Simulation summary

Compound, Symmetry, Case, Theory, Remark, Result
amorphous oxide with a metal composition of In:Ga:Zn = 2:1:1, -, "O atom (bonded to 3 In and 1 Zn; 2.76 Å from the defect) at interstitial H (charge -1; as a hydroxyl; nearest metals In at 2.5 Å, In at 2.7 Å, Zn at 2.7 Å, In at 2.8 Å and Ga at 3.0 Å)", LAK on r2SCAN geometries, "such values missed their lab check; a learned potential made the glass; metals trap two of the electrons, and in HSE06 such forms are almost never as stable as charge +1; includes a lasting rearrangement of the glass", nuclear quadrupole coupling constant C_Q of ¹⁷O 3.13 MHz
alpha-quartz SiO2, P3221, "interstitial F next to interstitial H, charge +1, spin 1/2, about C1 symmetry, nucleus: Si with 4 O at 1.60 to 1.81 Å and 1 F at 1.63 Å, 1.81 Å from the atom with the most spin", HSE06, "HSE06, which gave the structure, may spread the hole too far", spin-up minus spin-down electron count in the atom's Voronoi cell -0.009 electrons; atomic s spin population ρs (PAW sphere) -0.003 electrons; p-projected spin magnetization within the atom's PAW sphere -0.005 electrons; Nd↑ − Nd↓ in the atom's PAW sphere -0.003 electrons